Calculated properties

formula & symmetry & system & method & result \\
\hline
HfSi$_4$Ti & F222, #22 & (110) face, 8.5 Å film & GGA-PBE & mean distance to the nearest neighbour 2.544 Å; distance between the film's outermost nuclei 7.729 Å; shortest distance between two atoms 2.463 Å \\
Al$_2$LaO$_6$Y & P4/mmm, #123 & - & GGA-PBEsol & density 6.091 g/cm³; mean distance to the nearest neighbour 2.011 Å; mean distance from La to its 12 nearest neighbours 2.648 Å; mean distance from Y to its 12 nearest neighbours 2.614 Å \\
Cd$_2$S$_2$SeZn & Cm, #8 & (010) face, 6.0 Å film & LDA & ionization energy 5.93 eV \\
CdMgTe$_2$ & P3m1, #156 & - & GGA-PBEsol & highest zone-centre vibration of the computed cell 246.1 cm⁻¹ \\